First-principles data

Nitrogen substituting for boron (NB) in Ir5TiMg2B2 (space group P4/mbm, tetragonal) (sublattice concentration 1/8) was studied in r2SCAN, where its unit cell dimension a equals 9.473 Å, its c equals 2.939 Å, its average distance from the dopant site to its 6 nearest neighbors equals 2.170 Å and its volumetric strain based on volume per atom equals 0.058 %. Within LDA, the (11-20) surface of Mg5Zn (space group P-6m2) (4.7 Å film) (remark: doubtful) is found to have an electronic density of states near the Fermi level (within about 0.2 eV) of 0.607 states/eV per atom.